DFT results

Calculations on Sc on the Ti site in tetragonal barium titanate in P4mm, No. 99 with r2SCAN meta-GGA (remark: the perfect host is probably unstable at 0 K; this charge state isn't settled) yield a r_min(Sc–O), charge state q = 0 of 2.07 Å and a scandium displacement from the lattice site in the 0 charge state of 0.06 Å.
Calculations on Sc on Hf's site in HfSiO4 in I41/amd with DD-RSH-CAM yield a r_min(Sc–O), charge state q = +1 of 2.03 Å, a scandium displacement from the lattice site in the +1 charge state of 0.26 Å, a r_min(Sc–O), charge state q = -1 of 2.14 Å and a scandium displacement from the lattice site in the -1 charge state of 0.00 Å.